DFT results

Se on the C site (Se_C) in 4H-SiC (4H, hexagonal C site, charge state +2) was studied in HSE06, where its on-site IFC of Se (softest axis) equals 22.3 eV/Å², its on-site force constant of Se along the intermediate principal axis equals 22.6 eV/Å² and its largest eigenvalue of the on-site force-constant matrix of Se equals 22.6 eV/Å².
Within r²SCAN+rVV10, the reaction Si-N + H2S → Si-SH + H-N of one molecule with one Si-N bond in a-SiCN:H with 39 at.% H (modeled as Si36N22C28H54) (at one 1.77 Å bond picked for a low transition state, with the attacked Si bonded to 2 N and 2 C, and the leaving N to 1 H and 2 Si at angles of 116° and 118° to the bond, with the molecule beside it, before it reacts) (remark: the glass is a bond-switching model) is found to have a Bader effective charge of the Si being attacked of 2.87 e, a Bader charge of the leaving nitrogen of -1.92 e, a q_Bader(S of the molecule) of -0.01 e and a Bader effective charge of the H atom that undergoes transfer of 0.04 e.
gaseous Mo(NtBu)(NMe2)2⁻ (doublet, anion of: (tert-butylimido)bis(dimethylamido)molybdenum) was studied in ωB97X-D3(BJ), where its shortest central atom–ligand distance d(Mo–N) equals 1.742 Å, its longest Mo–N distance from the central atom to a ligand equals 2.012 Å, its narrowest N–Mo–N angle equals 115 deg and its largest N–Mo–N bond angle equals 123 deg.
Within rev-vdW-DF2, the AbC/AcB structure of antiparallel (AP) bilayer HfS2 (registry given bottom first, anions in caps, symmetric dual-gate FET doping, electronic T = 300 K, frozen ions) (remark: not checked against measurements) is found to have a carrier fraction in layer 1 (counted from the bottom) at 3×10¹³ cm⁻² hole doping of 0.54, a carrier fraction in layer 2 (counted from the bottom) at 3×10¹³ cm⁻² hole doping of 0.46, a carrier fraction in layer 1 (counted from the bottom) at 1×10¹³ cm⁻² hole doping of 0.59, a carrier fraction in layer 2 (counted from the bottom) at 1×10¹³ cm⁻² hole doping of 0.41, a carrier fraction in layer 1 (counted from the bottom) at 0.3×10¹³ cm⁻² hole doping of 0.65 and a carrier fraction in layer 2 (counted from the bottom) at 0.3×10¹³ cm⁻² hole doping of 0.35.